Calculated properties

free-standing ZrO2 slab (parent phase: polar orthorhombic Pca21, orientation: (011), cation layers: 8), c-axis polarization, 1 H2O added to each side of the slab, in-plane cell area 38 Å² by r2SCAN+rVV10 (remark: not checked against measurements; it may have no barrier to the lower form; sensitive to the arrangement of H; only metastable; the k-mesh can miss a band edge) -> ionisation energy (polarization's positive face) 5.37 eV, ionisation energy (polarization's negative face) 7.29 eV, electron affinity (polarization's positive face) 2.15 eV, electron affinity (polarization's negative face) 4.07 eV, theoretical band gap (counting any surface states) 3.22 eV
a free-standing (111) film of 6 cation layers cut from polar orthorhombic (Pca21) Hf0.5Zr0.5O2, polar axis c, Hf and Zr in alternate planes, with 1 × (OH⁻ added on the positive face and H⁺ added on the negative face) per 45 Å² cell by r2SCAN+rVV10 (remark: not checked against measurements; sensitive to the arrangement of H; the k-mesh can miss a band edge) -> ionisation energy (polarization's positive face) 6.58 eV, ionisation energy (polarization's negative face) 5.94 eV, electron affinity (polarization's positive face) 2.53 eV, electron affinity (polarization's negative face) 1.89 eV, theoretical band gap (counting any surface states) 4.06 eV
substrate-free HfO2 film 8 cation layers thick, cut parallel to the (011) plane of the monoclinic P21/c crystal, pristine surfaces, 2D lattice optimized, areas of the initial as-cut cell by HSE06 on r2SCAN+rVV10 geometries (remark: not checked against measurements; the k-mesh can miss a band edge) -> ionisation energy (mean of both faces) 7.08 eV, electron affinity (mean of both faces) 1.69 eV, theoretical band gap (counting any surface states) 5.40 eV